Calculated properties

Al(C₂H₅)F* dissociation to Al(C₂H₅)* + F* on the (110) face of Al-terminated D0₂₃ (ZrAl3-type) ZrAl₃ by r2SCAN+rVV10//rev-vdW-DF2 (remark: this method puts whole depositions too far uphill) => reaction energy relative to isolated adsorbed species, without coadsorbate interactions 0.09 eV
hexagonal MoC (P-6m2), Si substituting for Mo by r2SCAN meta-GGA => partial charge on silicon from Bader analysis 1.86 e, local magnetic moment on Si 0 μB, relaxation volume ΔV_rel -0.8 Å^3, minimum Si-C distance 2.08 Å, minimum Si-Mo distance 2.60 Å
a regular Si atom (as a self-trapping site) near the interface of SiO2 on Si3N4, 5.4 Å into the amorphous Si3N4 from interface 1, at a site bonded to 4 N, Fermi level at the VBM of amorphous Si3N4 by HISS (remark: one site in one model; the carrier is trapped on other atoms nearby; not checked against measurements) => E_f(q = -1) relative to the neutral as-built site 3.87 eV
Al(C₂H₅)₃Cl* + RuCl(CO)₃* → Al(C₂H₅)₂Cl* + Ru(C₂H₅)Cl(CO)₃* on RuAl(110) (Al/Ru termination) by RPBE//rev-vdW-DF2 (remark: this method puts whole depositions too far uphill; a bond is so stretched that an adsorbate may be little more than its pieces; a ligand is bound by another atom than usual) => reaction energy relative to isolated adsorbed species, without coadsorbate interactions -1.00 eV